Computed values

HSE predicts that Zr10Ni10Cu3Sn4Bi9 (R3) has a calculated E_gap of 0.5 eV. GGA-PBEsol predicts that RuPt (P-6m2) has a calculated E_gap of 0.0 eV. HSE gives ZnGa2SiN4 (I-4) a calculated E_gap of 3.7 eV. HSE gives cubic Ba6ThO8 (Fm-3m) a calculated E_gap of 4.1 eV.